Computed values

Within r2SCAN, the (11-20) surface of ZrWC (P3m1) (7.9 Å film) (remark: doubtful: it includes the strain energy of another functional's geometry) is found to have a surface energy γ of 2.76 J/m^2.